Computed values

formula, space group, case, theory, result
W6FeNi, #200, -, SevenNet-l3i5 (machine-learned potential), bulk elastic modulus 229 GPa
Zn3Se2Te, P-3m1, on the lattice of Sn3Se2Te, WC, N(E) within ~0.2 eV of EF 0.362 states/eV per atom